Simulation summary

1. quartz (silicon dioxide) in P3221, pair made of a Cu interstitial defect and substitutional C on the O site, q = -1, point group C1: PBEsol at r2SCAN's lattice mean distance from C to 3 Si neighbours (for the defect's C) 1.752 Å
2. diamond cubic silicon in Fd-3m, pair made of C at a substitutional site and Bi at a substitutional site, Cs configuration, almost trigonal C3v, q = -1: RPBE at r2SCAN's lattice mean distance from C to 3 Si neighbours (for the defect's C, 64-site cell, one k-point) 1.910 Å